RPBE predicts that the (011) surface of Pd$_{6}$Au$_{5}$Bi (Immm) has a surface energy σ of 0.85 J/m^2.
r²SCAN predicts that the (201) surface of Sr$_{2}$(O$_{2}$)F$_{2}$ (C2/m) has a surface energy σ of 0.59 J/m^2.
r²SCAN predicts that the (1$\bar{1}$0) surface of CaBiTaO$_{5}$ (P1) has a surface energy σ of 0.86 J/m^2.
r²SCAN gives the (101) surface of Co5Ru11 (P4/mmm) a surface energy σ of 2.29 J/m^2.
r2SCAN+rVV10 predicts that the (0001) surface of PdPtTe$_{3}$ (R$\bar{3}$m) has a surface energy σ of 0.33 J/m^2.
r²SCAN predicts that the (11$\bar{2}$2) surface of Er$_{2}$FeIr$_{3}$ (P6$_{3}$/mmc) has a surface energy σ of 2.03 J/m^2.
r²SCAN predicts that the (110) surface of Nb3Ga2 (P4/mbm) has a surface energy σ of 2.65 J/m^2.
r²SCAN gives the (120) surface of Sr3CaTi4O12 (Pm) a surface energy σ of 1.29 J/m^2.
r²SCAN predicts that the (133) surface of ordered TlSe$_{0.5}$S$_{0.5}$ (Fmmm) has a surface energy σ of 0.25 J/m^2.
r2SCAN+rVV10 predicts that the (107) surface of La$_{3}$Ga$_{4}$Ge$_{4}$ (Immm) has a surface energy σ of 0.69 J/m^2.
r2SCAN+rVV10 predicts that the (01$\bar{1}$2) surface of ferroelectric lithium metatantalate (R3c) has a surface energy σ of 1.27 J/m^2.
r2SCAN+U+rVV10 gives the (101) surface of distorted infinite-layer CaFeO$_{2}$ a surface energy σ of 1.15 J/m^2.
r²SCAN gives the (041) surface of GdMg2Ir (Cmcm) a surface energy σ of 1.06 J/m^2.
r2SCAN+rVV10 predicts that the (10$\bar{2}$) surface of tantalum triselenide (TaSe$_{3}$) (P2$_{1}$/m) has a surface energy σ of 0.26 J/m^2.
GGA-PBEsol predicts that the (101) surface of MgAlSi (Pnma) has a surface energy σ of 0.85 J/m^2.
r²SCAN gives the (10$\bar{1}$) surface of Na$_{3}$LiHf$_{2}$S$_{6}$ (C2/m) a surface energy σ of 0.48 J/m^2.
r²SCAN predicts that the (21$\bar{3}$0) surface of VAl$_{5}$ (P6$_{3}$22) has a surface energy σ of 1.39 J/m^2.
r²SCAN gives the (001) surface of NaRuAs (P4/nmm) a surface energy σ of 0.27 J/m^2.
r²SCAN predicts that the (111) surface of LaAsO$_{3}$ (P2$_{1}$/m) has a surface energy σ of 0.46 J/m^2.
GGA-PBEsol predicts that the (001) surface of Ti$_{8}$CN$_{4}$ (P$\bar{4}$m2) has a surface energy σ of 2.02 J/m^2.
r²SCAN predicts that the (10$\bar{1}$2) surface of hexagonal tantalum disilicide has a surface energy σ of 2.27 J/m^2.
r²SCAN gives the (010) surface of PtGeS (Pca2$_{1}$) a surface energy σ of 0.76 J/m^2.
r²SCAN gives the (112) surface of NdCu2Ge2 (I4/mmm) a surface energy σ of 1.29 J/m^2.
r²SCAN gives the (110) surface of Ba$_{11}$Sr$_{4}$CaO$_{16}$ (I4/mmm) a surface energy σ of 0.90 J/m^2.
r²SCAN gives the (21-30) surface of Sc6MnSb2 (P-62m) a surface energy σ of 1.14 J/m^2.
r2SCAN+rVV10 predicts that the (100) surface of ferroelectric orthorhombic hafnium dioxide has a surface energy σ of 1.99 J/m^2.
r2SCAN+rVV10 predicts that the (100) surface of ordered Ge$_{0.5}$Si$_{0.5}$S$_{2}$ (P2$_{1}$/c) has a surface energy σ of 0.13 J/m^2.
r²SCAN predicts that the (100) surface of Li$_{2}$Ga$_{2}$GeS$_{6}$ (Fdd2) has a surface energy σ of 0.45 J/m^2.
r²SCAN predicts that the (20$\bar{1}$) surface of Ca$_{2}$PdIn$_{3}$ (Cm) has a surface energy σ of 0.63 J/m^2.
r²SCAN predicts that the (210) surface of NiZnSn (F$\bar{4}$3m) (non-spin-polarized) has a surface energy σ of 1.29 J/m^2.
r²SCAN predicts that the (21$\bar{3}$1) surface of Ca$_{2}$Pd$_{12}$Ge$_{7}$ (P$\bar{6}$) has a surface energy σ of 1.18 J/m^2.
r2SCAN+U gives the (011) surface of lithium cadmium vanadate (LiCdVO$_{4}$) (Cmcm) a surface energy σ of 0.66 J/m^2.